Calculated properties

| Crystal | Space group | Case | Functional | Result |
|---|---|---|---|---|
| Ga4N3P | P3m1 | Ga-site Mg (site 2 of 4), 1 in 16 | r2SCAN | substitution energy -1.37 eV |
| TaNbN | Cm | Sn substituting for Nb (site 2 of 2), 16.7% Sn | PBE | density of electronic states g(E) within roughly 0.4 eV on either side of the Fermi level 0.389 states/eV per atom |